We ran rev-vdW-DF2 on the neutral Se vacancy (V$_\text{Se}$) (next to 3 W) in hexagonal TaWSe$_{4}$ [P$\bar{6}$m2, hexagonal] (24-atom supercell) and found that its mean radial displacement of the defect's first coordination shell (positive outward) is -0.068 Å and its max. displacement of host atoms is 0.083 Å.
We ran DFT-PBEsol on a neutral Si vacancy (site 1 of 5) in CSi5 [P3m1] (24-atom cell) (remark: doubtful) and found that its density of states N(E) averaged over approximately E$_{F}$ ± 0.4 eV is 0.243 states/eV per atom.
When a (111)-oriented Pd surface (11.2 Å thick layer) is calculated with PW91 (remark: doubtful: it includes the strain energy of another functional's geometry), the surface formation energy is 1.22 J/m². Experiment gives Pd (fcc, Fm-3m) a mean surface energy of 2.1 J/m².
We ran PBE+D3(BJ) on trigonal HfTe$_{2}$ [P$\bar{3}$m1, trigonal] and found that its cell parameter a is 3.884 Å, its c is 6.552 Å, its theoretical density is 8.415 g/cm3, its average nearest-neighbor distance ⟨d$_{NN}$⟩ is 2.870 Å and its mean interlayer d-spacing is 6.552 Å. In experiments on it, a = 3.95, c = 6.69 Å (1T).
When a (110)-oriented tetragonal K$_{2}$RbCl$_{3}$ surface [I4/mmm, tetragonal] (6.3 Å thick layer) is calculated with DFT-PBEsol, the surface formation energy is 0.12 J/m².
We ran DFT-PBE on CoSi2 [I4/mmm] (under -1.2% of biaxial strain in the (001) plane) and found that its cell parameter a is 3.743 Å and its c is 5.447 Å.
We ran r²SCAN+D3(BJ) on monoclinic ZnPS$_{3}$ [C2/m, monoclinic] and found that its m$_{e}$* is 0.33 m₀.
When trigonal Pt$_{3}$Se$_{4}$Te$_{2}$ [P3m1, trigonal] is calculated with DFT-PBE, the density of states N(E) averaged over approximately E$_{F}$ ± 0.4 eV is 0.301 states/eV per atom.